First-principles data

Ti2V4O9 (P-3c1, No. 165), neutral missing oxygen atom (Va_{O}), O-rich conditions by r²SCAN => formation energy 6.01 eV
ZnBeTe2 (P-4m2, No. 115), neutral missing tellurium atom (V_{Te}), Te-rich conditions by r2SCAN+rVV10 => formation energy 3.39 eV
Y2Mo4O15 (P21/c, No. 14), neutral missing molybdenum atom (V_{Mo}), Mo-rich conditions by r²SCAN => formation energy 11.08 eV
VIr2 (P4/mmm, No. 123), neutral missing iridium atom (Va_{Ir}), Ir-rich conditions by r²SCAN => formation energy 2.87 eV